Computed values

bare Ru(0001), surface Ru atom (bonded to H and 9 Ru, and to S of the adsorbate; 0.1 Å above the adsorbate-free surface's top heavy atom) beside the adsorbed product of the step EtSH → SEt* + H* (EtSH dissociates at a bond to H), coverage 0.99 per nm² by r2SCAN+rVV10 (remark: the product may have lower forms) → interatomic distance between bonded Ru and H atoms 1.82 Å, shortest Ru-Ru bond distance 2.63 Å, longest Ru-Ru bond distance 2.79 Å, r(Ru_surf–S_ads) 2.29 Å